r²SCAN gives Sb2TeO6 (space group Aea2) an absorption edge at α = 10 μm⁻¹ of 3.253 eV, a R(589 nm) of 17.52 %, a refractive index at 589 nm of 2.421, an absorption index k at 589 nm of 0.193, a refractive index at 193 nm of 2.240 and an absorption index k at 193 nm of 1.368.

HSE gives NpCl3 (space group P63/m) (+1.5% uniaxial strain along [0001]) an absorption edge at α = 10 μm⁻¹ of 3.317 eV, a R(589 nm) of 15.20 %, a refractive index at 589 nm of 2.278, an absorption index k at 589 nm of 0.000, a refractive index at 193 nm of 2.271 and an absorption index k at 193 nm of 0.312.

r²SCAN gives Zn3InAlSe6 (space group R3) (+3% biaxial strain in the (0001) plane) an absorption edge at α = 10 μm⁻¹ of 3.140 eV, a R(589 nm) of 22.22 %, a refractive index at 589 nm of 2.777, an absorption index k at 589 nm of 0.126, a refractive index at 193 nm of 2.385 and an absorption index k at 193 nm of 1.975.

r2SCAN0 gives Pb3MgS2SeTe (space group I4mm) (under uniaxial strain of -0.8% in the [110] direction) an absorption edge at α = 10 μm⁻¹ of 2.834 eV, a R(589 nm) of 31.00 %, a refractive index at 589 nm of 3.512, an absorption index k at 589 nm of 0.000, a refractive index at 193 nm of 1.511 and an absorption index k at 193 nm of 2.216.

HSE gives Al4B2N2As3P (space group P1) (at 10 GPa) an absorption edge at α = 10 μm⁻¹ of 3.240 eV, a R(589 nm) of 25.09 %, a refractive index at 589 nm of 3.006, an absorption index k at 589 nm of 0.048, a refractive index at 193 nm of 3.066 and an absorption index k at 193 nm of 2.436.

Experiment gives unstrained SrCrO4 (P21/c) a refractive index of 2.01. GGA-PBEsol predicts that strontium chromium oxide (SrCrO4) (space group Pnma) (in the unit cell of BaCrO4) has an absorption edge at α = 10 μm⁻¹ of 2.757 eV, a R(589 nm) of 18.37 %, a refractive index at 589 nm of 2.500, an absorption index k at 589 nm of 0.000, a refractive index at 193 nm of 2.152 and an absorption index k at 193 nm of 1.589.

DD-RSH-CAM predicts that VTaP2O10 (space group P4mm) has an absorption edge at α = 10 μm⁻¹ of 5.002 eV, a R(589 nm) of 9.605 %, a refractive index at 589 nm of 1.898, an absorption index k at 589 nm of 0.000, a refractive index at 193 nm of 2.132 and an absorption index k at 193 nm of 0.629.

HSE06+D3(BJ) gives CN6O (space group Pnma) (at 3 GPa) an absorption edge at α = 10 μm⁻¹ of 4.775 eV, a R(589 nm) of 10.95 %, a refractive index at 589 nm of 1.989, an absorption index k at 589 nm of 0.000, a refractive index at 193 nm of 1.225 and an absorption index k at 193 nm of 0.568.

evGW0@r2SCAN gives CdTiO3 (space group Pnma) (-0.8% uniaxial strain along [001]) an absorption edge at α = 10 μm⁻¹ of 4.201 eV, a R(589 nm) of 17.13 %, a refractive index at 589 nm of 2.412, an absorption index k at 589 nm of 0.000, a refractive index at 193 nm of 1.651 and an absorption index k at 193 nm of 1.320.

GGA-PBEsol predicts that lutetium sulfide (Lu2S3) (space group Fddd) has an absorption edge at α = 10 μm⁻¹ of 2.427 eV, a R(589 nm) of 28.20 %, a refractive index at 589 nm of 3.264, an absorption index k at 589 nm of 0.051 and a refractive index at 193 nm of 2.343.

HSE gives Zr2N2Te (space group Immm) (+3% isotropic strain within the (001) plane) an absorption edge at α = 10 μm⁻¹ of 3.036 eV, a R(589 nm) of 26.21 %, a refractive index at 589 nm of 3.096, an absorption index k at 589 nm of 0.066, a refractive index at 193 nm of 1.873 and an absorption index k at 193 nm of 1.556.

As measured, ZrSiO4 (zircon, I41/amd) has a refractive index of 1.93 (at 589 nm, single value listed). r²SCAN predicts that reidite (ZrSiO4) has an absorption edge at α = 10 μm⁻¹ of 4.930 eV, a R(589 nm) of 12.23 %, a refractive index at 589 nm of 2.075, an absorption index k at 589 nm of 0.000, a refractive index at 193 nm of 2.618 and an absorption index k at 193 nm of 0.525.